rev-vdW-DF2 run on *MoO2Br2 + *SiH3 → *MoO2Br + *SiH3Br on Si-terminated tetragonal-phase MoSi2(112) (remark: this method puts whole depositions too far uphill; the surface itself rearranges) finished: reaction energy with each species adsorbed separately = 0.14 eV
HSE06 ΔSCF on r²SCAN+rVV10 geometries run on bare α-Al2O3(0001), I atom (bonded to Si) of intact adsorbed SiH2I2, coverage 0.73 per nm² (remark: its lab check passed, but had no case like this; at best metastable, as a reacted form is lower) finished: I 3d5/2 binding energy (referenced to the vacuum level of the adsorbate-free surface, calibrated to one measured line) = 625.29 eV
transition-state theory on r²SCAN+rVV10 run on glassy HfO2, one N2 molecule, at the bottleneck in one periodic cell, closest contact 2.22 Å between N of the gas and Hf of the glass, opening centred 1.59 Å from the nearest atom of the undisturbed structure (remark: not checked against measurements; a learned potential made the glass; bonds of the glass change; for the intact gas, which may also react with the glass; the gas only turns or shifts at the saddle; a lower path may be missing; uncertain by an order of magnitude or more; a real film may be far more permeable) finished: base-10 logarithm of the gas permeability of that cell in mol/(m·s·Pa) at 25 °C in the dilute limit = -96.8, base-10 logarithm of the gas permeability of that cell in mol/(m·s·Pa) at 200 °C in the dilute limit = -67.0, base-10 logarithm of the gas permeability of that cell in mol/(m·s·Pa) at 400 °C in the dilute limit = -51.8
RPBE//r²SCAN+rVV10 run on fluorinated anatase TiO2(101), with 10.3 F per nm², reaction Ti(hfac)* + 3 F* → Ti vacancy + TiF3(hfac)(g) at a top Ti atom (originally bonded to 4 O and 2 F), 1.16 nm² cell (remark: not checked against measurements) finished: E_des of the etch product = 0.32 eV
r²SCAN on r²SCAN+rVV10 geometries run on Br-substituted 2H-WS2 (P63/mmc, 6.25% of the S sublattice, 2.3×10²¹ dopants/cm³), ordered uncharged dopants in a bulk layered crystal, r2SCAN+rVV10-optimized lattice of the undoped material, spin-orbit effects ignored (remark: not checked against measurements) finished: calculated undoped band-gap energy Eg0 = 1.149 eV
r²SCAN+rVV10//rev-vdW-DF2 run on H2O* + I* → HI* + OH* on γ-TiAl(110) (Al termination) (remark: not checked against measurements; the slab's lower magnetic state isn't used) finished: reaction energy with each species adsorbed separately = 0.55 eV
scalar-relativistic r²SCAN run on free pair of neutral silicon and yttrium atoms, lowest-lying state found, rV(r)/(Z_1Z_2) in atomic units (remark: not checked against measurements) finished: screening function at r = 0.2 Å = 0.259, screening function at r = 0.25 Å = 0.199, screening function at r = 0.3 Å = 0.156, screening function at r = 0.35 Å = 0.125, screening function at r = 0.4 Å = 0.103, screening function at r = 0.45 Å = 0.0853
DFT (r2SCAN) run on normal As-As bond close to the interface between Al2O3 and the As-terminated In0.5Ga0.5As(001) surface, 1.2 Å into the In0.5Ga0.5As from interface 1, the upper As-terminated (001) face of In0.5Ga0.5As against Al2O3, total charge 0, reaction: among the atoms of As-As + HF, a step that breaks As-As, Al-O and F-H and forms As-As, As-H, Al-F and Al-F (remark: one path at one site in one model; an end point may not be fully relaxed; not checked against measurements) finished: energy change from the isolated neutral site and gaseous HF to the final state = -1.76 eV